First-principles data

WMoS4, sheet, +2% uniaxial strain in its plane, at right angles to a shortest lattice vector | MACE-MPA-0 (machine-learned potential) | energy relative to the unstrained structure 5.068 meV atom⁻¹ | in-plane uniaxial stress (+ tensile, − compressive) 2.711 N/m
Pb₃ZrTi₂O₉ (Pm), +2.25% biaxial strain in the (001) plane, other dimensions held | PBEsol | energy relative to the unstrained structure 9.719 meV atom⁻¹ | mean in-plane stress (negative in compression) 5.295 GPa
defect chalcopyrite mercury gallium selenide (I-4), +0.75% uniaxial strain along [001] | CHGNet 0.3.0+D3(BJ) (machine-learned potential) | energy relative to the unstrained structure 0.088 meV atom⁻¹ | uniaxial stress (tension positive) 0.145 GPa
SnMoS₄ (P-6m2), +3% uniaxial strain along [0001] | PBE+D3(BJ) | energy relative to the unstrained structure 2.012 meV atom⁻¹ | uniaxial stress (tension positive) 1.166 GPa
rhombohedral antimony, +1.2% uniaxial strain along [0001] | PBEsol | energy relative to the unstrained structure 0.537 meV atom⁻¹ | uniaxial stress (tension positive) 0.549 GPa
ordered InP₀.₅As₀.₅ (P-4m2), +1.5% shear strain between [110] and [001] | MACE-MPA-0 (machine-learned potential) | energy relative to the unstrained structure 0.675 meV atom⁻¹ | tangential stress 0.513 GPa
Hf₅C₂N₃ (R-3m), +2.4% biaxial strain in the (0001) plane | PBE (remark: doubtful) | energy relative to the unstrained structure 22.35 meV atom⁻¹
Ba₂ZrNbO₆ (P4/mmm), -1.6% biaxial strain in the (100) plane | PET-OMAD-S (machine-learned potential) | energy relative to the unstrained structure 8.691 meV atom⁻¹ | mean in-plane stress (negative in compression) -6.358 GPa
Lu2Si2O7 (C2/m), -2.4% uniaxial strain along [100] | PET-OMat-S (machine-learned potential) | energy relative to the unstrained structure 5.150 meV atom⁻¹ | uniaxial stress (tension positive) -5.307 GPa
AuCr₂GaO₄ (C2/m), +1% biaxial strain in the (001) plane | SevenNet-0 (machine-learned potential) (remark: not the ground state) | energy relative to the unstrained structure 1.728 meV atom⁻¹ | mean in-plane stress (negative in compression) 2.292 GPa
InGaSeTe (R3m), -3% biaxial strain in the (0001) plane, other dimensions held | LDA | energy relative to the unstrained structure 15.97 meV atom⁻¹ | mean in-plane stress (negative in compression) -3.183 GPa
Sn3Ge3Si2 (Pmm2), +2% uniaxial strain along [010], other dimensions held | PET-OMAD-S (machine-learned potential) | energy relative to the unstrained structure 3.100 meV atom⁻¹ | uniaxial stress (tension positive) 1.865 GPa
In₄GaAs₃Sb₂ (Cm), +1.6% biaxial strain in the (010) plane, other dimensions held | PET-OMAD-S+D3(BJ) (machine-learned potential) | energy relative to the unstrained structure 5.505 meV atom⁻¹ | mean in-plane stress (negative in compression) 1.864 GPa
WVS₂Te₂ (P3m1), +4.5% biaxial strain in the (0001) plane, other dimensions held | LDA (remark: doubtful: it includes the strain energy of another functional's geometry) | energy relative to the unstrained structure 62.47 meV atom⁻¹
Pb₃Zn₂SeTe₄ (C2/m), -0.8% uniaxial strain along [100] | r2SCAN | energy relative to the unstrained structure 0.074 meV atom⁻¹ | uniaxial stress (tension positive) -0.090 GPa
TiMoN₂ (P-6), +1% uniaxial strain along [11-20] | PET-OMat-S (machine-learned potential) | energy relative to the unstrained structure 0.989 meV atom⁻¹ | uniaxial stress (tension positive) 3.098 GPa
HfTi₃Si₃Ge (Pm), +1.6% biaxial strain in the (010) plane | PET-OMAD-S (machine-learned potential) | energy relative to the unstrained structure 5.753 meV atom⁻¹ | mean in-plane stress (negative in compression) 3.645 GPa
ZnTe (zinc telluride) (F-43m), +1% biaxial strain in the (001) plane | r²SCAN+D3(BJ) | energy relative to the unstrained structure 1.217 meV atom⁻¹ | mean in-plane stress (negative in compression) 0.665 GPa
GaAlN2 (Cm), +1% biaxial strain in the (010) plane | CHGNet 0.3.0 (machine-learned potential) | energy relative to the unstrained structure 2.027 meV atom⁻¹ | mean in-plane stress (negative in compression) 2.935 GPa
KLaRu₂O₆ (Amm2), +3.6% biaxial strain in the (001) plane | r2SCAN | energy relative to the unstrained structure 33.49 meV atom⁻¹ | mean in-plane stress (negative in compression) 11.77 GPa
CdHg3Te4 (P-4m2), +4.5% shear strain between [100] and [001] | WC | energy relative to the unstrained structure 3.800 meV atom⁻¹ | tangential stress 0.820 GPa
ordered Cd₀.₅Zn₀.₅S (P-4m2), +1% biaxial strain in the (110) plane, other dimensions held | Stillinger-Weber (force field) | energy relative to the unstrained structure 2.131 meV atom⁻¹ | mean in-plane stress (negative in compression) 1.494 GPa
W8CoNiSi2 (P422), -3% biaxial strain in the (001) plane | MACE-MPA-0 (machine-learned potential) | energy relative to the unstrained structure 44.14 meV atom⁻¹ | mean in-plane stress (negative in compression) -17.32 GPa
FeNiSi₂O₆ (R-3), +2% biaxial strain in the (0001) plane, other dimensions held | MACE-MPA-0 (machine-learned potential) | energy relative to the unstrained structure 8.577 meV atom⁻¹ | mean in-plane stress (negative in compression) 5.914 GPa